amorphous SnO₂-HfO₂-SiO₂-WO₃ (26 mol% HfO₂, 12 mol% SiO₂ and 8 mol% WO₃, balance SnO₂) / r2SCAN+rVV10 (remark: a learned potential made the glass) / vibrational specific heat (harmonic, T = 100 K) 0.146 J g⁻¹ K⁻¹ / vibrational specific heat (harmonic, T = 150 K) 0.216 J g⁻¹ K⁻¹ / vibrational specific heat (harmonic, T = 200 K) 0.272 J g⁻¹ K⁻¹ / vibrational specific heat (harmonic, T = 250 K) 0.315 J g⁻¹ K⁻¹ / vibrational specific heat (harmonic, T = 300 K) 0.348 J g⁻¹ K⁻¹ / vibrational specific heat (harmonic, T = 400 K) 0.391 J g⁻¹ K⁻¹
amorphous In₀.₇₁Zn₀.₂₉O₁.₃₅₅ / r2SCAN+rVV10 (remark: a learned potential made the glass) / vibrational specific heat (harmonic, T = 500 K) 0.441 J g⁻¹ K⁻¹ / vibrational specific heat (harmonic, T = 600 K) 0.452 J g⁻¹ K⁻¹
amorphous Te₆₄Sb₂₁Si₁₅ / r2SCAN+rVV10 (remark: a learned potential made the glass) / vibrational specific heat (harmonic, T = 100 K) 0.170 J g⁻¹ K⁻¹ / vibrational specific heat (harmonic, T = 150 K) 0.192 J g⁻¹ K⁻¹ / vibrational specific heat (harmonic, T = 200 K) 0.203 J g⁻¹ K⁻¹ / vibrational specific heat (harmonic, T = 250 K) 0.210 J g⁻¹ K⁻¹ / vibrational specific heat (harmonic, T = 300 K) 0.214 J g⁻¹ K⁻¹ / vibrational specific heat (harmonic, T = 400 K) 0.218 J g⁻¹ K⁻¹
amorphous C48H27Si25 at 2.115 g/cm³ / r2SCAN+rVV10 (remark: a learned potential made the glass) / vibrational specific heat (harmonic, T = 100 K) 0.190 J g⁻¹ K⁻¹ / vibrational specific heat (harmonic, T = 150 K) 0.367 J g⁻¹ K⁻¹ / vibrational specific heat (harmonic, T = 200 K) 0.544 J g⁻¹ K⁻¹ / vibrational specific heat (harmonic, T = 250 K) 0.710 J g⁻¹ K⁻¹ / vibrational specific heat (harmonic, T = 300 K) 0.858 J g⁻¹ K⁻¹ / vibrational specific heat (harmonic, T = 400 K) 1.09 J g⁻¹ K⁻¹
amorphous Te₈₂Si₁₈ / r2SCAN+rVV10 (remark: a learned potential made the glass) / vibrational specific heat (harmonic, T = 100 K) 0.170 J g⁻¹ K⁻¹ / vibrational specific heat (harmonic, T = 150 K) 0.193 J g⁻¹ K⁻¹ / vibrational specific heat (harmonic, T = 200 K) 0.205 J g⁻¹ K⁻¹ / vibrational specific heat (harmonic, T = 250 K) 0.212 J g⁻¹ K⁻¹ / vibrational specific heat (harmonic, T = 300 K) 0.216 J g⁻¹ K⁻¹ / vibrational specific heat (harmonic, T = 400 K) 0.221 J g⁻¹ K⁻¹
amorphous Hf42Al25La21Zr12 oxide / r2SCAN+rVV10 (remark: a learned potential made the glass) / vibrational specific heat (harmonic, T = 100 K) 0.143 J g⁻¹ K⁻¹ / vibrational specific heat (harmonic, T = 150 K) 0.214 J g⁻¹ K⁻¹ / vibrational specific heat (harmonic, T = 200 K) 0.271 J g⁻¹ K⁻¹ / vibrational specific heat (harmonic, T = 250 K) 0.313 J g⁻¹ K⁻¹ / vibrational specific heat (harmonic, T = 300 K) 0.345 J g⁻¹ K⁻¹ / vibrational specific heat (harmonic, T = 400 K) 0.385 J g⁻¹ K⁻¹
amorphous HfO₂-doped Ta₂O₅ (16.5 mol% HfO₂) / r2SCAN+rVV10 (remark: a learned potential made the glass) / vibrational specific heat (harmonic, T = 100 K) 0.126 J g⁻¹ K⁻¹ / vibrational specific heat (harmonic, T = 150 K) 0.184 J g⁻¹ K⁻¹ / vibrational specific heat (harmonic, T = 200 K) 0.229 J g⁻¹ K⁻¹ / vibrational specific heat (harmonic, T = 250 K) 0.263 J g⁻¹ K⁻¹ / vibrational specific heat (harmonic, T = 300 K) 0.289 J g⁻¹ K⁻¹ / vibrational specific heat (harmonic, T = 400 K) 0.324 J g⁻¹ K⁻¹
amorphous As₄₉Te₃₀Se₂₁ / r2SCAN+rVV10 (remark: a learned potential made the glass) / vibrational specific heat (harmonic, T = 100 K) 0.201 J g⁻¹ K⁻¹ / vibrational specific heat (harmonic, T = 150 K) 0.234 J g⁻¹ K⁻¹ / vibrational specific heat (harmonic, T = 200 K) 0.249 J g⁻¹ K⁻¹ / vibrational specific heat (harmonic, T = 250 K) 0.257 J g⁻¹ K⁻¹ / vibrational specific heat (harmonic, T = 300 K) 0.261 J g⁻¹ K⁻¹ / vibrational specific heat (harmonic, T = 400 K) 0.266 J g⁻¹ K⁻¹
amorphous Fe₆₁P₂₃Ti₉B₇ / r2SCAN meta-GGA (remark: a learned potential made the glass) / vibrational specific heat (harmonic, T = 100 K) 0.255 J g⁻¹ K⁻¹ / vibrational specific heat (harmonic, T = 150 K) 0.356 J g⁻¹ K⁻¹ / vibrational specific heat (harmonic, T = 200 K) 0.416 J g⁻¹ K⁻¹ / vibrational specific heat (harmonic, T = 250 K) 0.452 J g⁻¹ K⁻¹ / vibrational specific heat (harmonic, T = 300 K) 0.475 J g⁻¹ K⁻¹ / vibrational specific heat (harmonic, T = 400 K) 0.501 J g⁻¹ K⁻¹
amorphous GeO₂-SiO₂-TiO₂-Ta₂O₅ (28.9 mol% SiO₂, 24.4 mol% TiO₂ and 11.1 mol% Ta₂O₅, balance GeO₂) / r2SCAN+rVV10 (remark: a learned potential made the glass) / vibrational specific heat (harmonic, T = 500 K) 0.589 J g⁻¹ K⁻¹ / vibrational specific heat (harmonic, T = 600 K) 0.617 J g⁻¹ K⁻¹
amorphous Sb22As14Se64 / r2SCAN+rVV10 (remark: a learned potential made the glass) / vibrational specific heat (harmonic, T = 500 K) 0.280 J g⁻¹ K⁻¹ / vibrational specific heat (harmonic, T = 600 K) 0.281 J g⁻¹ K⁻¹
amorphous Si₀.₄₂Al₀.₂₃Mg₀.₂₃Sr₀.₁₂O₀.₇N₀.₅₅ / r2SCAN+rVV10 (remark: a learned potential made the glass) / vibrational specific heat (harmonic, T = 500 K) 0.874 J g⁻¹ K⁻¹ / vibrational specific heat (harmonic, T = 600 K) 0.923 J g⁻¹ K⁻¹